According to the study of adsorption in HSE06 (starting from r²SCAN's structures), a (10-1)-oriented Cs3InO3 surface [P-1, no. 2] (remark: at this coverage) has a HSE06-calculated hydrogen adsorption energy ΔE_H of -0.07 eV.

According to the study of adsorption in HSE06 (starting from r²SCAN's structures), a (010)-oriented CuAlGe2P4 surface [Pc, no. 7] (slab: large) has a HSE06-calculated hydrogen adsorption energy ΔE_H of -0.51 eV.

According to the study of adsorption in HSE06 (starting from r²SCAN's structures), a (110)-oriented NiCuBe2 surface [Fm-3m, no. 225] has a HSE06-calculated hydrogen adsorption energy ΔE_H of -0.66 eV, a ΔE_ads(CH3) at the HSE06 level of 0.44 eV and an atomic hydrogen adsorption energy minus CH3 adsorption energy with the HSE06 hybrid functional of -1.11 eV.

According to the study of adsorption in HSE06 (starting from r²SCAN's structures), the (10-10) surface of W3Re2C4 [P63/mmc] has a HSE06-calculated hydrogen adsorption energy ΔE_H of -1.30 eV, a HSE06-calculated chlorine adsorption energy ΔE_Cl of -2.11 eV and a difference in adsorption energies (H minus Cl) at the HSE06 level of 0.81 eV.

At the the study of adsorption in HSE06 (starting from r²SCAN's structures) level, the (010) surface of Ga4As2O9 [Pbam] shows a HSE06-calculated hydrogen adsorption energy ΔE_H of 1.38 eV.

According to the study of adsorption in HSE06 (starting from r²SCAN's structures), a (110)-oriented Mg4ZnO5 surface [I4/mmm, no. 139] (remark: at this coverage) has a HSE06-calculated hydrogen adsorption energy ΔE_H of 1.49 eV.

According to the study of adsorption in HSE06 (starting from r²SCAN's structures), the (001) surface of W2ReGa [P4/nmm] has a HSE06-calculated hydrogen adsorption energy ΔE_H of -0.68 eV.

At the the study of adsorption in HSE06 (starting from r²SCAN's structures) level, a (410)-oriented HfGe surface [P21/m, no. 11] shows a HSE06-calculated hydrogen adsorption energy ΔE_H of -0.28 eV, a HSE06-calculated nitrogen adsorption energy ΔE_N of -0.73 eV and a difference in adsorption energies (H minus N) at the HSE06 level of 0.45 eV.

At the the study of adsorption in HSE06 (starting from r²SCAN's structures) level, a (0001)-oriented MAX-phase Hf2SnN surface shows a HSE06-calculated hydrogen adsorption energy ΔE_H of -1.45 eV, a HSE06-calculated nitrogen adsorption energy ΔE_N of -3.07 eV and a difference in adsorption energies (H minus N) at the HSE06 level of 1.62 eV.

At the the study of adsorption in HSE06 (starting from r²SCAN's structures) level, a (010)-oriented Cu2NiSn surface [Pmn21, no. 31] shows a HSE06-calculated hydrogen adsorption energy ΔE_H of -0.43 eV.

At the the study of adsorption in HSE06 (starting from r²SCAN+rVV10's structures) level, a (110)-oriented Ta2VO6 surface [P42/mnm, no. 136] (slab: large) shows a HSE06-calculated hydrogen adsorption energy ΔE_H of -0.09 eV.

According to the study of adsorption in HSE06 (starting from r²SCAN's structures), a (001)-oriented AuHf8C4PBr7 surface [Cm, no. 8] has a HSE06-calculated hydrogen adsorption energy ΔE_H of -0.02 eV, a ΔE_ads(OH) at the HSE06 level of 0.63 eV and an atomic hydrogen adsorption energy minus OH adsorption energy with the HSE06 hybrid functional of -0.65 eV.